Calculations on SrYGaS4 (P21/m) with r2SCAN meta-GGA yield an electron occupation of the 4d subshell per yttrium atom of 1.7, an electron occupation of the 4s subshell per gallium atom of 0.9, a mean energy of the filled gallium 4s states measured from the valence band edge of -8.23 eV, an electron occupation of the 4p subshell per gallium atom of 1.8, an electron occupation of the 3p subshell per sulfur atom of 4.9 and a mean energy of the filled sulfur 3p states measured from the valence band edge of -2.20 eV.
With r2SCAN meta-GGA, we obtain for TiYAsO (P4/nmm) a plasma frequency of 3.26 eV, a root-mean-square Fermi velocity of 3.94 ×10⁵ m/s, a λ × ρ0 of 18.5 ×10⁻¹⁶ Ω m², a minimum unscreened plasma frequency of 0.42 eV, a largest principal value of ωp of 3.98 eV and a product of resistivity and electron mean free path along the most favourable axis of 12.4 ×10⁻¹⁶ Ω m².
With r2SCAN meta-GGA, we obtain for MnMoTa₂ (Pmma) an unscreened free-electron (Drude) plasma energy of 5.82 eV, a smallest eigenvalue of the unscreened plasma frequency tensor of 4.98 eV, an energy of the lowest-lying plasmon of 22.87 eV, an αs (opaque sample) of 39 %, a visible light transmission (VLT) through a 10 nm film of 14 % and a bandwidth of hyperbolic dispersion of 0.00 eV.
Calculations on Sn₂InLa₆ (P6̄2m) with r2SCAN meta-GGA yield a formation energy of -0.67 eV atom⁻¹.
Calculations on Sn₂InSr₂ (P4/mnc) with r2SCAN meta-GGA yield an electronic density of states at the Fermi level N(EF) of 0.25 per eV per atom.
Calculations on Sn₅RhBa (P4/mmm) with r2SCAN meta-GGA yield a closest Rh–Sn contact distance of 2.82 angstrom and a closest Ba–Sn contact distance of 3.39 angstrom.
With r²SCAN shifted to the HSE06 gap, we obtain for VNa₅O₄F₂ (Amm2) a refractive index at 589 nm for light polarized along a of 1.62, a refractive index at 589 nm for light polarized along b of 1.63 and a refractive index along the c axis at 589 nm of 1.64.
With r2SCAN meta-GGA, we obtain for GaIr₆Ti₅ (Immm) an electronic density of states N(EF) with SO coupling of 0.53 per eV per atom.
With r²SCAN+SOC, we obtain for V₄MnSe₈ (F4̄3m) a spin magnetization of 0.46 T.
Calculations on Zn₉Ni₄Y₁₁ (Cmmm) with r2SCAN meta-GGA yield an EFG tensor eigenvalue Vzz for Ni of 7.30 ×10²¹ V/m², a Ni quadrupolar asymmetry parameter ηQ of 0.59, a magnitude of the Ni quadrupole coupling constant of 28.6 MHz and a frequency of the uppermost Ni NQR line of 15.1 MHz.
With r2SCAN meta-GGA, we obtain for LiMn5CoP4 (Amm2) a Js of 1.02 T and a spin polarisation P(EF) of -8 %.
With r²SCAN+U+rVV10, we obtain for MnBaH₂Cl₈ (C2/m) an electron occupation of the 3p subshell per chlorine atom of 5.4 and a mean energy of the filled chlorine 3p states measured from the valence band edge of -2.03 eV.
Calculations on GaAgCl₅ (C2/c) with r²SCAN+rVV10 yield an electron occupation of the 4d subshell per silver atom of 9.5, a mean energy of the filled silver 4d states measured from the valence band edge of -3.16 eV, an electron occupation of the 4s subshell per gallium atom of 0.9, a mean energy of the filled gallium 4s states measured from the valence band edge of -8.43 eV, an electron occupation of the 4p subshell per gallium atom of 1.5 and an electron occupation of the 3p subshell per chlorine atom of 5.4.
With r2SCAN meta-GGA, we obtain for Zn₂CoMn (I4/mmm) a magnitude of the Co quadrupole coupling constant of 30.6 MHz and a frequency of the uppermost Co NQR line of 6.56 MHz.
With HSE06 hybrid DFT, we obtain for Nb₂CoS₆ (P1̄) a calculated smallest direct gap of 0.31 eV.
Calculations on Cr₂CaO₆ (C2/m) with r²SCAN+U yield a rate of change of the band gap with pressure of 5.4 meV/GPa, a calculated volumetric deformation potential of the energy gap of -0.16 eV, a calculated dE_g^dir/d ln V of -0.52 eV, a d ln μ/d ln V of the magnetic moment μ of 0.10 and a bulk modulus B of 29.1 GPa.